Simulation summary

GGA-PBEsol gives MnTeS2 (R-3m) (-1% biaxial strain in the (0001) plane) an εzz (z normal to the (0001) plane) of 0.591 %.